Simulation summary

Q: What does r2SCAN with HSE06 band edges give for substitutional Zn on the In site in CrVO4-type InPO4 (remark: further charges may be stable)?
A: The zero-phonon transition energy for electron capture by the q = 0 defect is 2.97 eV, the structural relaxation energy after a defect of charge 0 captures an electron is 1.43 eV, the mean energy of the phonons coupled to electron capture by a center of charge 0 is 87 meV, the lower bound on the HR factor for electron capture at charge 0 is 16.5, the classical CC-diagram barrier to nonradiative electron trapping by a defect of charge 0 is 0.41 eV and the emission peak energy for radiative electron capture in charge state 0 is 1.54 eV.

Q: What does r²SCAN give for a Nb2 O8 Sr3(0001) slab (R-3m, no. 166) (outermost layer Sr, subsurface 3 O, from the bulk band edges)?
A: The ionisation energy is 4.50 eV.

Task: estimate the HSE result for O vacancy in NaNdTiO4 (P4/nmm) (site 2c at 0.25 0.25 0.91) (remark: The perfect crystal gains by a distortion that a defect or a carrier set off in another calculation, so it is probably unstable at 0 K, and these numbers are for the undistorted form; 4f levels left out).
Answer: E(2+/+) - E_VBM 3.64 eV, E_CBM - E(2+/+) 0.65 eV, E(+/0) - E_VBM 3.71 eV and E_CBM - E(+/0) 0.58 eV

Q: What does r²SCAN give for an Al1 Ca3 N3(100) slab (P21/c, no. 14) (outermost layer Ca, subsurface Ca and N, from the bulk band edges)?
A: The ionisation energy is 2.46 eV.

Q: What does r²SCAN give for the (111) surface of NdIrSi (P213) (ending in Nd over Si)?
A: The electron work function is 4.01 eV.

Q: What does r²SCAN give for a Cr1 Mg1 Pd6(112) slab (P4/mmm, no. 123) (outermost layer Cr1 Mg1 Pd6, subsurface Cr1 Mg1 Pd6)?
A: The electron work function is 4.69 eV.

Task: estimate the r²SCAN result for a self-trapped hole in AgSnO(PO4) (C2/c).
Answer: trapping energy 0.87 eV, level position above the VBM 1.90 eV, distortion energy E_dist 1.03 eV and hopping activation energy E_a 0.35 eV

Task: estimate the r²SCAN result for a Ca4 Ge4 In1(100) slab (C2/c, no. 15) (outermost layer a half layer of In, subsurface Ca).
Answer: change in distance of the outermost In atoms from the slab midplane on relaxation -0.30 Å